First-principles data

U5N4F (I4/m) (without spin polarization) was studied in r2SCAN, where its theoretical density equals 14.68 g/cc, its cohesive energy Ec equals 6.09 eV atom⁻¹ and its density of states at the Fermi level equals 3.706 per eV per atom.

Within r2SCAN+U, V3O4F (Cc) is found to have a theoretical density of 4.58 g/cc and a ΔE vs. competing phases of 25 meV per atom.

Within r2SCAN, thallous nitrite (TlNO2) (Cmc2_1) is found to have a theoretical density of 5.89 g/cc and a ΔE vs. competing phases of 142 meV per atom. Measurements on TlNO2 (CsCl type, Pm-3m) find a density of 5.7 g/cm³ (single crystal, displacement in xylene).

diiron trioxide (Fe2O3) (P-31c) was studied in r2SCAN+U, where its theoretical density equals 5.21 g/cc and its ΔE vs. competing phases equals 38 meV per atom. Measurements on Fe2O3 (hematite, R-3c) find a density of 5.12 g/cm³.

Within r2SCAN+rVV10, Bi3Th5Lu (I4/mmm) is found to have a theoretical density of 11.74 g/cc, a cohesive energy Ec of 5.46 eV atom⁻¹ and a density of states at the Fermi level of 0.67 per eV per atom.

Al2NiS4 (P-3m1) was studied in r2SCAN+rVV10, where its theoretical density equals 2.96 g/cc, its ΔE vs. competing phases equals 16 meV per atom and its cohesive energy Ec equals 4.56 eV atom⁻¹.

VFe2O5 (Cmc2_1) was studied in r2SCAN+U, where its theoretical density equals 4.47 g/cc and its ΔE vs. competing phases equals 45 meV per atom.

Lu3Pt5Al6 (Immm) was studied in r2SCAN, where its theoretical density equals 11.50 g/cc, its cohesive energy Ec equals 5.69 eV atom⁻¹ and its density of states at the Fermi level equals 0.386 per eV per atom.

Cs2CoO3 (Cmcm) was studied in PBE, where its theoretical density equals 4.47 g/cc, its ΔE vs. competing phases equals 14 meV per atom and its cohesive energy Ec equals 3.88 eV atom⁻¹.

ScHCl2 (C2/m) was studied in r2SCAN+rVV10, where its theoretical density equals 1.99 g/cc, its ΔE vs. competing phases equals 149 meV per atom and its cohesive energy Ec equals 4.05 eV atom⁻¹.

Within r2SCAN, Na2AuTl (Cmcm) (no spin) is found to have a theoretical density of 7.45 g/cc, a cohesive energy Ec of 2.12 eV atom⁻¹ and a density of states at the Fermi level of 0.40 per eV per atom.

Within r2SCAN, BeRh2Sc (Fm-3m) is found to have a theoretical density of 7.90 g/cc, a ΔE vs. competing phases of 115 meV per atom, a cohesive energy Ec of 5.42 eV atom⁻¹ and a density of states at the Fermi level of 0.48 per eV per atom.

Mn3Na2K3F12 (Pmm2) was studied in r2SCAN+U, where its theoretical density equals 3.23 g/cc, its ΔE vs. competing phases equals 30 meV per atom and its density of states at the Fermi level equals 0.31 per eV per atom.

Mn2ScNbO6 (R3) was studied in r2SCAN, where its theoretical density equals 4.96 g/cc and its cohesive energy Ec equals 6.17 eV atom⁻¹.

Within r2SCAN, MnCuSr2O5 (P4_2/mmc) is found to have a theoretical density of 5.66 g/cc, a cohesive energy Ec of 5.06 eV atom⁻¹ and a density of states at the Fermi level of 0.047 per eV per atom.

rubidium silicofluoride (Rb2SiF6) (Fm-3m) was studied in r2SCAN+rVV10, where its theoretical density equals 3.64 g/cc, its ΔE vs. competing phases equals -83 meV per atom and its cohesive energy Ec equals 4.77 eV atom⁻¹. Measurements on it find a density of 3.3383 g/cm³ (293 K).

Ca7Ni8Zn6Ge8 (Fm-3m) was studied in r2SCAN, where its theoretical density equals 5.57 g/cc, its ΔE vs. competing phases equals 153 meV per atom, its cohesive energy Ec equals 3.53 eV atom⁻¹ and its density of states at the Fermi level equals 0.44 per eV per atom.

Within r2SCAN+D4, Cd2LiTe2F13 (P1) is found to have a theoretical density of 4.65 g/cc and a ΔE vs. competing phases of 46 meV per atom.

Within r2SCAN+D4, YOI (P4/nmm) is found to have a theoretical density of 5.36 g/cc and a ΔE vs. competing phases of -113 meV per atom.

zinc-blende cobaltous oxide was studied in r2SCAN+U, where its theoretical density equals 5.25 g/cc and its ΔE vs. competing phases equals -69 meV per atom. When CoO (rock salt, Fm-3m) is measured, the density is 6.44 g/cm³ (303 K, X-ray density).

ZnMn4S8 (F-43m) was studied in PBEsol, where its theoretical density equals 4.55 g/cc.

Rb6O2Br4 (C2/c) was studied in r2SCAN+rVV10, where its theoretical density equals 3.54 g/cc and its cohesive energy Ec equals 3.09 eV atom⁻¹.

Within r2SCAN+rVV10, RbOH·2H2O (P4mm) is found to have a theoretical density of 2.69 g/cc, a ΔE vs. competing phases of -11 meV per atom and a cohesive energy Ec of 3.60 eV atom⁻¹.

KAgCuC3N3 (Cm) was studied in r2SCAN, where its theoretical density equals 2.60 g/cc, its ΔE vs. competing phases equals 268 meV per atom and its cohesive energy Ec equals 4.88 eV atom⁻¹.